Simulation summary

According to PBEsol, the (010) surface of ZrCoGe [Pnma] (9.7 Å film) has an electron work function of 4.32 eV.
At the v2-sregTM level, a (110) film of Hf5In3 (about 11 Å thick ({100} on the underlying cubic axes)) shows an electron work function of 4.06 eV.
At the optB88-vdW level, the (11-20) surface of HfZrB4 [P6/mmm] (4.7 Å film) shows an electron work function of 4.37 eV.
At the rMS-RPBEl level, a (110)-oriented CaMgAuIn surface [C2/m] (12.4 Å film) shows an electron work function of 3.73 eV.
At the PBEsol level, the (010) surface of Mo2Si3Ge [Amm2] (6.8 Å film) shows an electron work function of 4.30 eV.
According to rev-vdW-DF2, a (001)-oriented Hf2TaNbGe2 surface [Immm] (14.7 Å film) has an electron work function of 3.52 eV.
According to HSE06, a (101)-oriented VRu3Ge2 surface [P4/mmm] (8.5 Å film) (remark: doubtful) has an electron work function of 4.35 eV.
According to PBEsol, a Cr substitutional on vanadium in a sheet of VPdTe4 (1 in 6) (remark: doubtful) has an electron work function of 4.50 eV.
At the r²SCAN level, a (110)-oriented Ag7Al3 surface [Pmm2] (4.7 Å film) shows an electron work function of 4.40 eV.
At the r²SCAN level, the (10-10) surface of Y3RuIn3Ge2 [P-62m] (12.5 Å film) shows an electron work function of 3.23 eV.
At the AM05 level, the (010) surface of Ti2WCu4Al [P21/m] (8.4 Å film) shows an electron work function of 3.50 eV.
At the HSE06 level, a neutral vacant La site (next to 4 S, 1 Se and 4 Te) in a sheet of La2SeSTe4 (32-atom cell) (remark: doubtful) shows an electron work function of 5.45 eV.
At the optB88-vdW level, the (010) surface of Zr2IrZn [P21/m] (4.3 Å film) shows an electron work function of 3.44 eV.
At the TASK level, the (010) surface of RuAl2 [Fddd] (8.0 Å film) (remark: doubtful) shows an electron work function of 4.68 eV.
At the r²SCAN+rVV10 level, the (001) surface of Zr3CoSi2 [Pnma] (10.3 Å film) shows an electron work function of 4.11 eV.
At the PBEsol level, a (001)-oriented Pt8Sn surface [I4/mmm] (4.0 Å film) shows an electron work function of 5.50 eV.
At the HSE06 level, a (100) film of Co2Pd2Ni5 (about 10 Å thick (on the ordered crystal's own axes), with Fe for the outermost Co) shows an electron work function of 3.78 eV.
At the GAM level, a (001)-oriented AgSn2Bi surface [Cmcm] (8.5 Å film) (remark: doubtful) shows an electron work function of 4.04 eV.
At the HSE06 level, the (110) surface of Cr3CN [Cmcm] (7.9 Å film) shows an electron work function of 3.98 eV.
At the BEEF-vdW level, a (111)-oriented Ti6Al2C surface [Fm-3m] (14.1 Å film) (remark: doubtful) shows an electron work function of 4.45 eV.
At the r²SCAN level, a (10-10)-oriented In2AlPAs2 surface [P-3m1] (10.0 Å film) shows an electron work function of 4.43 eV.
According to HSE12s, a (10-11)-oriented MgNi2In4 surface [R-3m] (3.7 Å film) has an electron work function of 4.00 eV.
At the r²SCAN level, the (11-20) surface of NiNbP2 [P63/mmc] (8.4 Å film) shows an electron work function of 4.52 eV.
According to v2-sregTM, a 2D sheet of ZrNbTe4 [C2/m] (2 layers) has an electron work function of 4.79 eV.
According to HSE06, a (10-10)-oriented BaCu2Al surface [R-3m] (12.3 Å film) has an electron work function of 3.09 eV.
According to PBEsol, Bi substituting for Te (next to 2 Hf and 1 Zr) in a sheet of HfZrS2Te2 (12.5% Bi) has an electron work function of 4.96 eV.
At the LDA level, a (0001)-oriented cobalt sesquiselenide surface [R-3c] (5.2 Å film) (remark: doubtful) shows an electron work function of 5.38 eV.
At the r²SCAN level, a (11-20)-oriented InVSe2 surface [P-6m2] (6.6 Å film) shows an electron work function of 4.70 eV.
According to GAM, a sheet of Zr2VS4Te2 [Cm] (1 layer) has an electron work function of 5.32 eV.
At the LDA level, a (110)-oriented Sc2RuIr surface [Fm-3m] (6.7 Å film) shows an electron work function of 4.58 eV.
At the HSE06 level, a (001) film of CoRh2Te4 (about 12 Å thick (on the ordered crystal's own axes)) (remark: doubtful) shows an electron work function of 4.67 eV.
At the SG4 level, a (010)-oriented LaSc2Ga4 surface [Immm] (8.3 Å film) shows an electron work function of 3.47 eV.